| Compound | Symmetry | Method | Calculated bandgap [eV] |
|---|---|---|---|
| K₂RhCl₂F₄ | I4/mmm, No. 139 | r2SCAN meta-GGA | 0.4 |
| RbNbOCl₄ | C2, No. 5 | HSE06 hybrid DFT | 3.7 |
| ZnRhF₆ | R3̄, No. 148 | HSE06 hybrid DFT | 2.2 |
| CsRb₂NbTe₄ | I4̄2m, No. 121 | r2SCAN+rVV10 | 1.3 |
| NiPd₃Au₂ | Cmmm, No. 65 | HSE06 hybrid DFT | 0.0 |
| La₃NiSiS₇ | P1, No. 1 | HSE06 hybrid DFT | 2.2 |
| La2PdGa3Ge4 | P-4m2 | r2SCAN meta-GGA | 0.0 |
| Sc₂ZrNi₉ | R3̄m, No. 166 | r2SCAN meta-GGA | 0.0 |
| Fr₃VCl₆·4H₂O | Immm, No. 71 | HSE06 hybrid DFT | 3.5 |
| Ca₄Ir₈P₇ | P2₁/m, No. 11 | r2SCAN meta-GGA | 0.0 |
| Au₃Sn₅Sb | P2/m, No. 10 | r2SCAN meta-GGA | 0.0 |
| K₄W₂OCl₁₀ | I4/mmm, No. 139 | HSE06 hybrid DFT | 1.8 |
| BaNi₄As₂ | Cmmm, No. 65 | r2SCAN meta-GGA | 0.0 |
| C₁₇H₁₄BFN₂O₂ | P2₁, No. 4 | HSE06 hybrid DFT | 2.6 |
| BaCeW₂N₆ | Amm2, No. 38 | HSE06 hybrid DFT | 0.7 |
| thorium tellurite | P2₁/c, No. 14 | r2SCAN meta-GGA | 4.2 |